Calculated properties

Calculations on orthorhombic Al$_{2}$As$_{3}$In$_{4}$N$_{3}$ in Pmm2 ((001) in-plane biaxial strain of -1%) with DFT-PBEsol yield a density of states within about 0.4 eV of the Fermi energy of 0.185 states/eV per atom and a mean biaxial stress (tension positive) of -0.879 GPa.